Calculated properties

Calculations on the reaction Ru(cymene)(chd)* → Ru(cyclo[C(CH(CH2)(CH3))CHCHC(CH3)CHCH])(chd)* + H* on Ru(10-15) (chd: 1,3-cyclohexadiene, cymene: p-cymene) with harmonic transition-state theory on optB88-vdW//rev-vdW-DF2 (remark: the same calculation in rev-vdW-DF2 missed its lab check on barriers) yield a log10 of the forward rate constant in s⁻¹ at 200 °C of 5.3, a log10 of the forward rate constant in s⁻¹ at 300 °C of 6.5, a log10 of the forward rate constant in s⁻¹ at 400 °C of 7.4, a common logarithm of the rate constant of the back reaction in s⁻¹ per site, at 300 °C and unit coverages of 7.4 and a log10 γ at 300 °C, γ = reaction probability per gas-surface collision of 0.0.
Calculations on the reaction Mo((CH3)3CN)2(N(CH3)2)2* → Mo(CH3C(CH2)(CH3)N)((CH3)3CN)(N(CH3)2)2* + H* on Mo(321) with harmonic transition-state theory on optB88-vdW//rev-vdW-DF2 (remark: the same calculation in rev-vdW-DF2 missed its lab check on barriers) yield a log10 of the forward rate constant in s⁻¹ at 200 °C of 7.6, a log10 of the forward rate constant in s⁻¹ at 300 °C of 8.5, a log10 of the forward rate constant in s⁻¹ at 400 °C of 9.2, a common logarithm of the rate constant of the back reaction in s⁻¹ per site, at 300 °C and unit coverages of -0.6 and a log10 γ at 300 °C, γ = reaction probability per gas-surface collision of 0.0.